DFT results

a shorted capacitor of wurtzite AlN (0001) between Ag(001) electrodes, 8 cation planes thick, fcc Ag strained to fit the film, abrupt single-domain model, planes counted from the interface that the polarization points away from by r2SCAN+rVV10 (remark: not checked against measurements; the electrode is strained by up to 7.0%; an electrode reconstructed) => density of states at the Fermi level in cation plane 7 0.0051 per eV per cation, density of states at the Fermi level in cation plane 8 0.032 per eV per cation